According to r2SCAN, Mg4Pt2GaGe in P-6m2 has a volume of 17.6 Å³ per atom.
According to TASK, Ga2SeSi in I-42d, #122 (-1% (100) biaxial strain) has a computed band gap of 1.89 eV.
At the SCAN0 level, Br4HgPbTl2 in C2/m, #12 (-1.5% (010) biaxial strain) shows a computed band gap of 3.36 eV.
According to AM05, CaGa2GePd in I4mm, #107 has a computed band gap of 0.00 eV.
At the PBEsol level, Cs2HfCl4Br2 in C2/m (+2% biaxial strain in the (100) plane) (remark: without LO-TO splitting) shows a top optical phonon of 302 cm⁻¹.
According to MACE-MPA-0 (machine-learned potential), Sc3Cu2Zn in P4/mmm (-0.5% uniaxial strain along [110]) has a volume of 17.7 Å³ per atom.
According to PBEsol, CaGaN3Sr2 in P4/mmm, #123 (under +3.6% shear between [110] and [001]) has an energy relative to the unstrained cell of 2.379 meV/atom and a shear stress of 1.187 GPa.
At the rigid-ion Morse (force field) level, tetragonal germanium dioxide (+1% [001] uniaxial strain) shows an energy relative to the unstrained cell of 1.334 meV/atom and a uniaxial stress, positive in tension of 4.503 GPa.